{"compound": "RhAs3", "space_group": "Im-3", "method": "DFT-r2SCAN", "formation energy [eV/atom]": -0.50}
{"compound": "(100) Mn₃Fe surface", "space_group": "Immm, no. 71", "method": "DFT-r2SCAN", "work function [eV]": 3.82}
{"compound": "CuHg₂GaS₄", "space_group": "Pmn2₁, no. 31", "method": "r2SCANh", "magnetic moment [μB/atom]": 0.00}
{"compound": "Ni5MnO4(BO3)2", "space_group": "Pnma", "method": "r2SCAN+U", "bulk modulus [GPa]": 190}
{"compound": "KAuBr₃", "space_group": "Pm-3m, no. 221", "method": "DFT-r2SCAN", "shear modulus [GPa]": 13, "Young's modulus [GPa]": 35}
{"compound": "(20-1) Ca₄Al₂Si₂O₁₁ surface", "space_group": "C2, no. 5", "method": "r2SCAN+rVV10", "semilocal electron affinity [eV]": 0.08, "semilocal ionisation energy [eV]": 5.63}
{"compound": "ScHfSn", "space_group": "P4/nmm, no. 129", "method": "DFT-r2SCAN", "bulk modulus [GPa]": 88}
{"compound": "Tl₂Te₅O₁₃", "space_group": "P-1, no. 2", "method": "DFT-HSE06", "calculated least direct gap [eV]": 3.18, "calculated band gap with spin-orbit coupling [eV]": 3.10}
{"compound": "Bi₃SbO₇", "space_group": "P-1, no. 2", "method": "DFT-r2SCAN", "density [g/cm³]": 8.64, "energy above competing phases [meV/atom]": -14, "cohesive energy [eV/atom]": 4.05}
{"compound": "B20 RhGe", "space_group": "P213", "system": "(110) surface", "method": "DFT-r2SCAN", "work function [eV]": 4.92}
{"compound": "Tb3Pt2Si3", "space_group": "Cmcm", "method": "DFT-r2SCAN", "shear modulus [GPa]": 67, "Young's modulus [GPa]": 168}
{"compound": "Sc3AlN2", "space_group": "P63/mmc", "system": "(20-21) surface", "method": "DFT-r2SCAN", "surface energy [J/m2]": 1.50}
{"compound": "barium bismuth tantalate (BaBi₂Ta₂O₉)", "space_group": "I4/mmm, no. 139", "system": "(105) slab", "method": "DFT-r2SCAN", "remark": "may be polar", "surface energy [J/m2]": 1.27}
{"compound": "(201) Mg₂Pd₅Tl surface", "space_group": "Pbam, no. 55", "method": "DFT-r2SCAN", "remark": "on (201), next to Mg and Pd", "energy of H2's fragments side by side in r2SCAN [eV]": -0.83}
{"compound": "(010) C₄P₂F₁₂ surface", "space_group": "P2₁/c, no. 14", "method": "r2SCAN+rVV10", "surface energy [J/m2]": 0.11}
{"compound": "Sc₂Au₂Tl", "space_group": "P4/mbm, no. 127", "method": "r2SCAN+rVV10", "bulk modulus [GPa]": 104}
{"compound": "CoPt2", "space_group": "I4/mmm", "method": "DFT-r2SCAN", "density [g/cm³]": 17.73, "energy above competing phases [meV/atom]": -13, "cohesive energy [eV/atom]": 5.52, "states at Fermi level [per eV per atom]": 0.63}
{"compound": "BaSb2", "space_group": "P21/m", "method": "r2SCAN+rVV10", "density [g/cm³]": 5.97, "energy above competing phases [meV/atom]": -8, "cohesive energy [eV/atom]": 3.51, "states at Fermi level [per eV per atom]": 0.08}
{"compound": "TlTeS", "space_group": "P2₁/c, no. 14", "method": "r2SCAN+rVV10", "volume [Å³/atom]": 30.6}
{"compound": "MoBe16Sn7Ge8As32", "space_group": "P-4", "method": "DFT-r2SCAN", "remark": "the magnetic order is undecided", "largest atomic moment [μB]": 1.32, "magnetisation [T]": 0.02, "lead of parallel spins over the best other order [meV per magnetic atom]": -1}
{"compound": "MgAl₂GeN₄", "space_group": "Pmn2₁, no. 31", "method": "DFT-HSE06", "volume [Å³/atom]": 11.0}
{"compound": "Y6TeO12", "space_group": "R-3", "system": "(0001) surface", "method": "DFT-r2SCAN", "semilocal electron affinity [eV]": 2.82, "semilocal ionisation energy [eV]": 6.51}
{"compound": "Ga2Si2O7", "space_group": "C2/c", "method": "derived from HSE06, and from the study of self-trapping (r2SCAN, with the carrier's self-interaction removed), with any spin-orbit correction", "calculated band gap, with any spin-orbit shift, less the depth of the self-trapped hole's level [eV]": 3.55}
{"compound": "barium zincate (BaZnO₂)", "space_group": "Cmcm, no. 63", "method": "TASK", "calculated excess of the least direct gap over the band gap in TASK [eV]": 0.00}